r2SCAN meta-GGA predicts that HfTi4C2N3 in R3m (+1% biaxial strain in the (0001) plane, other dimensions held) has an electronic density of states near the Fermi level (within about 0.2 eV) of 0.284 states/eV per atom, a strain energy per atom of 4.055 meV per atom and a ⟨σ∥⟩ (tension positive) of 6.539 GPa.